Simulation summary

| Compound | Space group | System | Functional | Result |
|---|---|---|---|---|
| InGaAl2P2As2 | Cm, no. 8 | - | PBEsol | hole effective mass m_h* harmonically averaged over directions 0.261 m0; ω_max(Γ) of the simulation cell 405.3 1/cm |
| Bi4SiGeO10 | Cm, no. 8 | - | mTASK | hole effective mass m_h* harmonically averaged over directions 1.453 m0 |
| Zr4S3OH4Br4 | R3m, no. 160 | - | HSE06+D3 | hole effective mass m_h* harmonically averaged over directions 1.056 m0; mixing energy relative to ZrSHBr and ZrOHBr in the R3m structure 4.136 meV atom⁻¹ |
| YHSe2 | P21/m | - | LDA | hole effective mass m_h* harmonically averaged over directions 0.495 m0 |
| NaAg2Cl3 | I4/mmm | - | r²SCAN+D4 | hole effective mass m_h* harmonically averaged over directions 0.742 m0 |
| PbO | Pnma, no. 62 | isolated sheet, 4-layer | rev-vdW-DF2 | hole effective mass m_h* harmonically averaged over directions 2.619 m0 |
| InAlCl6 | C2, no. 5 | - | r²SCAN+D3(BJ) | hole effective mass m_h* harmonically averaged over directions 2.143 m0 |
| Al2MoO6 | P42/mnm | - | r²SCAN-L | hole effective mass m_h* harmonically averaged over directions 1.819 m0 |